## low-density non-crystalline InGaZnO₄ (mass density 4.75 g/cm³), O atom (bonded to 2 In and 2 Zn; 2.69 Å from the defect) at an O vacancy holding one H (charge -1; as H on metal; the missing O was bonded to 3 In; nearest metals In at 1.6 Å, In at 1.9 Å, In at 2.1 Å, Zn at 3.0 Å and Zn at 3.3 Å)
r2SCAN results
remark: such values missed their lab check; a learned potential made the glass; it may ionize in a larger cell; metals trap two of the electrons, and in HSE06 such forms are almost never as stable as charge +1
¹⁷O quadrupole coupling C_Q (eQV_zz/h): -2.05 MHz
EFG tensor asymmetry: 0.69